Computed values

Q: What does DFT-r2SCAN give for FeB-type titanium monosilicide (+1.6% equibiaxial strain in (100))?
A: The distance from silicon to the furthest atom in its first coordination sphere is 2.750 angstrom and the strain along the (100) plane normal is -1.279 %.

Q: What does DFT-r2SCAN give for monoclinic Sn<sub>5</sub>GeSi<sub>3</sub>C (#8) (-4.5% equibiaxial strain in (001))?
A: The distance from silicon to the furthest atom in its first coordination sphere is 2.613 angstrom and the strain along the (001) plane normal is 3.659 %.

Q: What does DFT-PBEsol give for GdSiO (C2/m) (-1% uniaxial strain along [11-20])?
A: The distance from silicon to the furthest atom in its first coordination sphere is 2.398 angstrom and the average lateral strain is 0.275 %.

Q: What does DFT-r2SCAN give for orthorhombic Ge<sub>2</sub>SiN<sub>4</sub> (#74)?
A: The distance from silicon to the furthest atom in its first coordination sphere is 1.915 angstrom.

Q: What does DFT-r2SCAN give for C54 TiSi2 (Fddd) (-2.4% uniaxial strain along [100])?
A: The distance from silicon to the furthest atom in its first coordination sphere is 2.785 angstrom and the average lateral strain is 0.318 %.

Task: estimate the DFT-HSE06 result for SiC (C2/m) (-1.2% uniaxial strain along [100]).
Answer: distance from silicon to the furthest atom in its first coordination sphere 1.916 angstrom and average lateral strain 0.158 %

Task: estimate the DFT-PBEsol result for orthorhombic GeSi<sub>2</sub> (#74) (-1% equibiaxial strain in (001)).
Answer: distance from silicon to the furthest atom in its first coordination sphere 2.389 angstrom and strain along the (001) plane normal 0.775 %

Task: estimate the DFT-r2SCAN result for orthorhombic ZnNa<sub>2</sub>SiS<sub>2</sub>Se<sub>2</sub> (#42) (+1.2% equibiaxial strain in (010)).
Answer: distance from silicon to the furthest atom in its first coordination sphere 2.282 angstrom and strain along the (010) plane normal -0.576 %

Task: estimate the DFT-r2SCAN result for orthorhombic Si<sub>7</sub>C (#25) (uniaxial [010] strain of -2.4%).
Answer: distance from silicon to the furthest atom in its first coordination sphere 2.370 angstrom and average lateral strain 0.477 %

Q: What does DFT-r2SCAN give for monoclinic ordered Si<sub>0.5</sub>Ge<sub>0.25</sub>Sn<sub>0.25</sub> (#8) (uniaxial [010] strain of -1%)?
A: The distance from silicon to the furthest atom in its first coordination sphere is 2.578 angstrom and the average lateral strain is 0.194 %.

Q: What does DFT-HSE06 give for monoclinic ordered Ge<sub>0.125</sub>Si<sub>0.875</sub> (#8) (-2.4% equibiaxial strain in (001))?
A: The distance from silicon to the furthest atom in its first coordination sphere is 2.383 angstrom and the strain along the (001) plane normal is 1.506 %.

Q: What does DFT-r2SCAN give for orthorhombic ordered Sn<sub>0.25</sub>Si<sub>0.75</sub> (#51) (uniaxial [001] strain of -1%)?
A: The distance from silicon to the furthest atom in its first coordination sphere is 2.549 angstrom and the average lateral strain is 0.299 %.

Q: What does DFT-r2SCAN give for monoclinic Si (silicon) (#12) (+1.5% equibiaxial strain in (001))?
A: The distance from silicon to the furthest atom in its first coordination sphere is 2.431 angstrom and the strain along the (001) plane normal is -0.886 %.

Task: estimate the DFT-PBEsol result for orthorhombic ordered In<sub>2</sub>Si<sub>0.5</sub>Ge<sub>0.5</sub>STe<sub>2</sub> (#38).
Answer: distance from silicon to the furthest atom in its first coordination sphere 2.313 angstrom

Q: What does DFT-r2SCAN give for orthorhombic ordered YFe<sub>2</sub>Si<sub>1.5</sub>Ge<sub>0.5</sub> (#38) (+1.2% equibiaxial strain in (001))?
A: The distance from silicon to the furthest atom in its first coordination sphere is 2.257 angstrom and the strain along the (001) plane normal is -0.972 %.

Task: estimate the DFT-HSE06 result for GeSi3 (P2/m) (-1.5% biaxial strain in the (010) plane).
Answer: distance from silicon to the furthest atom in its first coordination sphere 2.386 angstrom and strain along the (010) plane normal 0.718 %